First-principles data

compound, space group, system, method, remark, result
substitutional hafnium impurity on a host site 4.0 Å below the stepped (321) face of molybdenum, -, -, rev-vdW-DF2, this method missed its lab check on pure metals, "E_sub (Hf replacing Mo, solid Hf and Mo as references) -0.45 eV"
"polar orthorhombic (Pca2_1) ZrO2, Ge on 3.12% of cation sites, uncompensated O vacancies on 1.56% of O sites", -, "σ = 0, Zr31GeO63 SQS (one configuration), monodomain, direction 1 = longest axis, direction 3 = +P defined from the fluorite structure", r2SCAN+rVV10, -, frozen-ion piezoelectric constant e33 0.65 C/m2; relaxed-ion minus clamped-ion piezoelectric constant e33 -2.35 C/m2; C33 at fixed internal atomic coordinates 412 GPa
monoclinic hafnium dioxide, -, "C_{i}, N↑ − N↓ equivalent to 1 μB at q = -1 and 0 μB at q = -2, higher-lying local minimum at q = -1", HISS, one charge is never the lowest (negative U); such values missed their lab check, "Franck–Condon energy EFC in final charge state -1, from the ground-state geometry of initial charge state -2 1.22 eV; S (q = -1, from the q = -2 geometry) 36; effective harmonic phonon energy of the q = -1 potential energy curve in the -1/-2 configuration coordinate diagram 28 meV; Franck–Condon energy EFC in final charge state -2, from the ground-state geometry of initial charge state -1 1.25 eV; S (q = -2, from the q = -1 geometry) 32; effective harmonic phonon energy of the q = -2 potential energy curve in the -1/-2 configuration coordinate diagram 34 meV"
SiBr3 adspecies on the Si termination of TaSi2(10-12), -, -, rev-vdW-DF2, this method missed its lab check, "formation energy E_f with respect to gaseous HBr, SiH4 and H2 -3.45 eV"
Sb_2 on clean Ti-terminated TiN(111), -, "lowest-lying isomer found, unreacted with the support", RPBE, the same calculation in r2SCAN+rVV10 missed its lab check; the program warned about an electronic state; the slab's magnetism may be an artefact, "per-atom dissociation energy of the supported cluster into isolated adatoms 0.00 eV; binding energy of one atom to the rest of the adsorbed cluster, relative to an isolated adatom (positive if bound) 0.00 eV"
S solute at the (11-21)[1-100] STGB in hcp Ru, -, "Ru-site substitution, solute areal density 2.39 nm⁻²", r2SCAN + Landauer transport, this method missed its lab check on pure metals' clean boundaries; may not be converged, impurity-induced excess boundary resistance (resistance × area) 0.233 fΩ m²; RA 0.629 fΩ m²; mean electron reflection probability 49.6 %; Landauer–Büttiker conductance per unit area 0.7894 ×10¹⁵ S/m²
reaction TiCpCl3* → Ti(cyclo[CCHCHCHCH])Cl3* + H* on Si-terminated C54-TiSi2(111) precovered with 7.3 CH3 per nm², -, lateral cell area: 1.36 nm², harmonic transition-state theory on rev-vdW-DF2, "this method missed its lab check on clean surfaces' barriers; the surface itself rearranges; counts from the reactant's rearranged layer; the top may be too high, as its layer is in a higher form than the reactant's; may include a further rebuilding of the surface; may be too fast, as any rise to the separated fragments isn't counted", decadic logarithm of the reactive sticking coefficient at 300 °C in the absence of blocking by the layer -18.5
cleavage of the B–F bond of [B(OH)3-F]⁻ by OH⁻ in water, -, "dissociative reaction path, 1 M etchant, 3 added explicit waters", ωB97M-V/SMD//B3LYP-D4, this method missed its lab check; the change with temperature is unreliable; continuum solvation is poor at so high a charge, "Gibbs energy of activation at 80 °C taken as the largest increase from the reactants or any preceding minimum 70.1 kJ mol⁻¹; log10 k (Eyring, per bond, k in s⁻¹, 80 °C, 1 M etchant) 2.5"
a shorted capacitor of wurtzite Al0.67Sc0.33N (0001) between Zr-ended ZrN(111) electrodes, -, "8 cation planes thick, ordered alloy with zigzag chains of the rarer cation, rock-salt ZrN strained to fit the film, abrupt single-domain model, planes counted from the interface that the polarization points away from", r2SCAN+rVV10, not checked against measurements, average atoms-in-molecules (AIM) charge per cation in cation layer 1 2.19 e; average atoms-in-molecules (AIM) charge per cation in cation layer 2 2.23 e; average atoms-in-molecules (AIM) charge per cation in cation layer 3 2.23 e; average atoms-in-molecules (AIM) charge per cation in cation layer 4 2.23 e; average atoms-in-molecules (AIM) charge per cation in cation layer 5 2.23 e; average atoms-in-molecules (AIM) charge per cation in cation layer 6 2.23 e
BF3* → BF2* + F* on Ir(111), -, -, RPBE//rev-vdW-DF2, "the reactant is unbound in this method, so this means little", barrier height from the adsorbed reactant to the transition state 1.14 eV
non-crystalline InGaZnO4 formed by cooling at 270 kelvin per picosecond, -, "In atom (bonded to 6 O at 2.15 to 2.27 Å), non-defective cell, melt-quench realization 4", LAK on r2SCAN geometries, "such values missed their lab check, which had only other elements; a learned potential made the glass", C_Q (e²qQ/h) of ¹¹⁵In 150 MHz
W, Im-3m, "free-standing 0.9 nm thick (110) film, 4 atomic layers, 300 K, current along [1-1-1], by projection on atomic spheres", DFT (r2SCAN), -, fraction of the ballistic conductance carried by layer 1 from the top 32.9 %; fraction of the ballistic conductance carried by layer 2 from the top 17.1 %
gas-phase reaction AuMe3(C2H4) → AuMe3 + C2H4, -, -, a collision-limit estimate on CCSD(T)//PBE0-D3(BJ), not checked against measurements; at the collision or kT/h limit, log10 of an upper bound on the high-pressure rate constant in s⁻¹ at 400 °C 13.1
gas-phase dissociative electron attachment e⁻ + MoCp2F → MoCp2 + F⁻, -, -, r2SCAN-D4//ωB97X-D3(BJ), not checked against measurements, thermochemical threshold at 0 K 1.33 eV
amorphous InGaZnO_x (In/Ga/Zn molar ratio 5/1/6), -, "In atom (bonded to 5 O; 3.47 Å from the defect) at interstitial H (charge -1; as a hydroxyl; nearest metals In at 2.2 Å, Zn at 2.4 Å, Zn at 2.5 Å, In at 2.5 Å and In at 2.9 Å)", LAK on r2SCAN geometries, "such values missed their lab check, which had only other elements; a learned potential made the glass; metals trap two of the electrons, and in HSE06 such forms are almost never as stable as charge +1; includes a lasting rearrangement of the glass", C_Q (e²qQ/h) of ¹¹⁵In 99 MHz
gas-phase reaction BH2(OMe) → BH3 + HCHO, -, -, CCSD(T)//PBE0-D3(BJ), not checked against measurements, "heat of reaction at 298 K (ΔH, negative if exothermic) 236.9 kJ mol⁻¹"
gas-phase reaction Si(CH3)3(N(CH3)2) + Si(OH)(OSiH3)3 → Si(CH3)3(OSi(OSiH3)3) + HN(CH3)2, -, second reactant: a molecular model of a lone silanol; surface modeled: silica, transition-state theory with Eckart tunneling on PBE0-D3(BJ)//ωB97X-D3(BJ), not checked against measurements, log10 of the high-pressure-limit rate constant (cm³ molecule⁻¹ s⁻¹) at 100 °C -21.5; log10 of the high-pressure-limit rate constant (cm³ molecule⁻¹ s⁻¹) at 200 °C -20.9; log10 of the high-pressure-limit rate constant (cm³ molecule⁻¹ s⁻¹) at 300 °C -20.4; log10 of the high-pressure-limit rate constant (cm³ molecule⁻¹ s⁻¹) at 400 °C -20.0
anatase TiO2 with 1 Mg for Ti and 1 interstitial Mg in 8 formula units, -, "lowest arrangement found, stress-free, space group P1, the ideal anatase cell's axes a ≤ b", DFT (LDA), the same calculation in PBEsol on the r2SCAN+rVV10 structure missed its lab check, "clamped-ion permittivity ε∞,a 6.23; relative permittivity at optical frequencies for E ∥ b 5.94; ε∞ (E ∥ c) 5.57"
gas-phase dissociation NbMe3⁻ → NbMe2⁻ + CH3, -, -, ωB97M-V//ωB97X-D3(BJ), not checked against measurements; a ground state's spin is unsure, fragmentation energy at 0 K 2.92 eV
amorphous In-Ga-O with In:Ga = 3:1, -, "O atom (neighbours In at 2.02 Å (which has 6 O), In at 2.04 Å (5 O), In at 2.06 Å (4 O); 2.4 Å from the defect) at interstitial H (charge -1; as H on metal; nearest metals In at 1.9 Å, In at 2.0 Å, In at 3.2 Å, In at 3.4 Å and In at 3.5 Å)", HSE06 ΔSCF on r2SCAN geometries, "not checked against measurements; a learned potential made the glass; usually not the lowest form at this charge; without the cell's charged background, about 0.2 eV higher per unit of positive charge", O 1s BE shift vs. mean O BE of the defect-free film -0.65 eV
"hydroxylated α-cristobalite SiO2(101) (4.9 OH/nm², single silanols)", -, "etch step (*O)Si(OH)3 + H2O(g) → *OH + Si(OH)4(g) (H2O breaking the last Si-O back bond; once the site has reacted with 2 H2O), 1.63 nm² slab model", transition-state theory on RPBE//r2SCAN+rVV10, r2SCAN+rVV10 missed its lab check on barriers; a higher saddle may lie on the way, log10 of the elementary-step rate per free surface site in s⁻¹ from the gas at p = 1 Torr and T = 25 °C -19.8; log10 of the elementary-step rate per free surface site in s⁻¹ from the gas at p = 1 Torr and T = 250 °C -10.5; log10 of the elementary-step rate per free surface site in s⁻¹ from the gas at p = 1 Torr and T = 600 °C -5.5; log10 of the rate constant in s⁻¹ for passage from the adsorbed state through the TS at 25 °C -14.4; log10 of the rate constant in s⁻¹ for passage from the adsorbed state through the TS at 250 °C -2.6; log10 of the rate constant in s⁻¹ for passage from the adsorbed state through the TS at 600 °C 3.6
an O vacancy near the interface of amorphous HfO2 on amorphous In2O3, -, "6.5 Å into the amorphous In2O3 from interface 2, at a site bonded to 4 In", HISS, one site in one model; one charge is only metastable; the glass itself may hold the carrier; not converged with the cell's size; a lower structure may be missing; the same calculation in HSE06 missed its lab check, "E(+2/+1) − EV, with EV of amorphous In2O3 3.39 eV; E(+2/0) − EV, with EV of amorphous In2O3 3.02 eV"
amorphous Si3N4 with 4.3×10¹⁴ cm⁻² NH2 and 4.3×10¹⁴ cm⁻² NH, -, "MoO2Cl2 adsorbed on a full inhibitor layer of butylamine (bound by BuNH2 → C4H11N*; 1.7 per nm²), slab cell with a surface area of 1.16 nm²", r2SCAN+rVV10, not checked against measurements; one patch of a glass that a learned potential made; the slab has a lower form, E_ads of the molecule (negative = bound) -1.83 eV
gaseous CrOF4, -, name: tetrafluorooxochromium, B2GP-PLYP-D3(BJ)//ωB97X-D3(BJ), not checked against measurements; spin-contaminated, electron affinity E(optimized neutral) − E(optimized anion) 4.43 eV; anion vertical detachment energy 4.43 eV
gaseous MeCHO, -, name: acetaldehyde, ωB97X-D3(BJ), -, Hirshfeld group charge of CH3 0.07 e; Hirshfeld group charge of CH 0.17 e; Hirshfeld charge on O -0.25 e
wurtzite gallium(III) nitride, "P63mc, No. 186", "Ni_{i}, charge +2, spin 1, about C3v symmetry, nucleus: Ga with 4 N at 1.94 to 1.99 Å, 3.79 Å from the atom with the most spin, mean of 3 alike", PBEsol on HSE06 geometries, -, ⁶⁹Ga nuclear quadrupole coupling eQV_zz/h 9.66 MHz; atomic spin population (Voronoi partitioning) 0.004 electrons
Si(100)-(2×1):F with one F on each dimer atom, -, "etch step (*Si)GeF3 + F(g) → *Si• + GeF4(g) (F• breaking the last Ge-Si back bond, from the Ge side; once the site has reacted with 2 F2; Ge in place of the reacting Si atom), A = 1.18 nm² per surface cell", HSE06-D3(BJ)//r2SCAN+rVV10, this method missed its lab check on barriers; its electronic state is in doubt; no saddle was found; semilocal DFT tends to lower or remove radicals' barriers, overall activation barrier including product desorption (maximum energy increase from any state to a subsequent one) 0.48 eV
the gas-phase dissociative ionization e⁻ + SiFBrI → SiFBr⁺ + I + 2 e⁻, -, -, ωB97M-V//ωB97X-D3(BJ), not checked against measurements, thermochemical threshold at 0 K 10.98 eV
gas-phase dissociative ionization e⁻ + TeCl(NHMe) → TeCl⁺ + NHMe + 2 e⁻, -, -, PBE0-D3(BJ)//ωB97X-D3(BJ), not checked against measurements, thermochemical threshold at 0 K 10.96 eV
4H-carborundum, -, "Sn_{Si}, 4H polytype, hexagonal Si site, neutral charge state, orientationally averaged", r2SCAN + T-matrix and Boltzmann transport, this method missed its lab check, defect density required to reduce the lattice thermal conductivity by 10% at room temperature 1.5e+18 cm^-3; defect density required to reduce the lattice thermal conductivity by 50% at room temperature 4.8e+19 cm^-3
ruthenium monoaluminide, "Pm-3m, No. 221", "one B atom captured by the Ru monovacancy, B next to 7 Ru and 1 Al, one Al atom moved from its own site to a site of Ru, including the vacancy's formation, B taken from α-rhombohedral B, removed Ru referred to the pure element", r2SCAN+rVV10 on rescaled r2SCAN geometries, not checked against measurements, dissolution energy neglecting zero-point vibrations 1.82 eV
reaction AlH(dmap)* → AlH* + dmap* on Al/Ni-terminated NiAl(110), -, dmap: 1-dimethylamino-2-propoxide, RPBE//rev-vdW-DF2, this method puts whole depositions too far uphill, reaction energy for separately adsorbed reactants and products 1.15 eV